Calculated properties

Compound  Symmetry  Case  Functional  Remark  Result
ZrTi2Sn2Se10  C2/m  -  rVV10  -  density of electronic states g(E) within roughly 0.4 eV on either side of the Fermi level 0.302 states/eV per atom
AgZnGaSe3(010) surface  No. 8  film 4.0 angstroms in thickness  PBEsol+D3(BJ)  -  ionization potential 5.53 eV
HfRhNiZn  No. 119  Mo incorporated on the Hf sublattice (Mo(Hf)), 1 in every 8 substituted  BLYP  doubtful: it includes the strain energy of another functional's geometry  substitution energy E_sub 2.14 eV
Ta2Pd(110) surface  No. 69  film 13.8 angstroms in thickness  HSE06 hybrid DFT  -  vacuum work function 4.24 eV
MgCd2ZnS4  R3m  neutral Cd vacancy (site 1 of 2), 32-atom cell  SCAN  -  calculated widest DOS gap near the Fermi level EF 2.055 eV; calculated electronic gap between occupied and empty levels 0.000 eV
TlGa3S4  No. 97  -  DFT (PBEsol)  doubtful: the cell and its end members may not have kept one structure  enthalpy of mixing ΔH_mix from the I4/mcm end members TlS and GaS -118.8 meV/atom
MnNi2Zn  Fm-3m  (110) surface, 8.0 Å film  r²SCAN+rVV10  -  E_surf 2.25 J m⁻²
SrCl4  P-1  I substituting for Cl (site 3 of 4), 1 in 24  PET-OMat-S (machine-learned potential)  -  substitution energy E_sub -0.10 eV